compound; symmetry; system; functional; result
Nb1 Si4 Ta2 Ti1; Pmm2, No. 25; -; r²SCAN; DOS within ~0.2 eV of EF 0.411 states/eV per atom
As1 Li1 Rh2; Fm-3m, No. 225; at 6 GPa; r²SCAN; "DOS within ~0.2 eV of EF 0.510 states/eV per atom; average Fermi velocity 3.099 10⁵ m/s"